Computed values

Within r²SCAN, monoclinic Ho3SbO3 (space group C2/m) is found to have a static dielectric constant ε_0 of 24.4.